Calculated properties

At the r²SCAN ΔSCF on r²SCAN+rVV10 geometries level, an N atom (bonded to H and 2 C, and to W of the surface) of intact adsorbed imidazole on bare W(110) (coverage 0.88 per nm²) (remark: not checked against measurements) shows a core-level N 1s binding-energy shift (relative to N bonded to H and 2 C in gaseous imidazole, after adding the adsorbate-free surface's work function) of -2.05 eV, an initial-state part of the N 1s shift (relative to N bonded to H and 2 C in gaseous imidazole, after adding the adsorbate-free surface's work function) of 1.06 eV and a final-state (screening) part of the N 1s shift (relative to N bonded to H and 2 C in gaseous imidazole, after adding the adsorbate-free surface's work function) of -3.11 eV.
According to r²SCAN+rVV10, the reaction Ru(tmm)(CO)3 → Ru(tmm)(CO)2* + CO* (Ru(tmm)(CO)3 = tricarbonyl(trimethylenemethane)ruthenium) at a full inhibitor layer of ethanethiol (bound by EtSH → C2H5S* + ½ H2; 5.0 per nm²), less one molecule per cell, on clean (100) surface of TiN (in-plane cell area 1.78 nm²) (remark: not checked against measurements; a higher saddle may lie on the way; from a constrained structure, not a true saddle) has a transition-state energy relative to the separated reactants of 1.30 eV, an ETS − EIS, with the adsorbed state as initial state (IS) of 2.36 eV and an inhibitor-induced shift in transition-state energy (inhibited minus uninhibited surface, each at its best site) of 2.07 eV.
At the optB88-vdW//rev-vdW-DF2 level, the reaction Al(N(CH3)2)* + H* → Al* + HN(CH3)2* on Al-terminated RuAl(100) (remark: this method puts whole depositions too far uphill) shows a reaction energy with each species adsorbed separately of 0.63 eV.
According to DD-RSH-CAM, W at an interstitial site in monoclinic As2Se3 [#14] has a minimum W–Se interatomic distance in charge state +3 of 2.58 Å, a minimum W–Se interatomic distance in charge state +2 of 2.55 Å, a minimum W–Se interatomic distance in charge state +1 of 2.33 Å, a minimum W–Se interatomic distance in charge state 0 of 2.32 Å and a minimum W–Se interatomic distance in charge state -2 of 2.25 Å.
According to r2SCAN, m-phase ZrO2 (P21/c) with a tellurium content of 12.5% of all cations (stress-free, Zr28Te4O64 SQS supercell, one configuration) (remark: not checked against measurements) has a minimum pseudocubic lattice parameter of 5.196 Å, an intermediate pseudocubic lattice parameter of 5.225 Å and a largest pseudocubic lattice parameter of 5.398 Å.
According to r²SCAN+rVV10, Nd-substituted polar orthorhombic HfO2 with Nd on 12.5% of cation sites and 3.12% of the O sites vacant to compensate it (stress-free, Hf28Nd4O62 SQS supercell, one configuration) (remark: the polar phase is strongly distorted) has an average Bader charge of Nd of 2.21 e, an average Bader charge of Hf of 2.72 e and an average Bader charge of O of -1.37 e.
According to r²SCAN + Boltzmann transport with a constant mean free path, In2PdSr [#63] (crystal structure from r2SCAN, cell edges a, c, b in order of increasing length) (remark: this method missed its lab check; the bands' parts of the mean Hall coefficient nearly cancel, so unequal scattering could change even its sign) has an ordinary Hall effect (OHE) coefficient in a weak a-axis magnetic field at 295 K (negative for electrons) of -2.49 ×10⁻¹⁰ m³/C, an ordinary low-field Hall coefficient RH for B ∥ b at 295 K (negative for electrons) of 5.00 ×10⁻¹⁰ m³/C, an ordinary part of the weak-field Hall coefficient at 295 K for H//c (RH < 0 if electron-like) of 1.29 ×10⁻¹⁰ m³/C and a direction-averaged ordinary low-field Hall coefficient RH at 295 K (negative for electrons) of 1.26 ×10⁻¹⁰ m³/C.
At the ωB97M(2)//PBE0-D3(BJ) level, the gas-phase reaction [Li(OEt)]2 → 2 Li(OEt) (remark: not checked against measurements) shows a ΔH_diss(298 K) of 236.8 kJ mol⁻¹.